Simulation summary

Cu₃InO₆ (space group Cmmm) by DFT-r2SCAN → crystal density 6.43 g cm⁻³, energy relative to the most stable decomposition products 40 meV atom⁻¹, atomisation energy per atom 4.00 eV atom⁻¹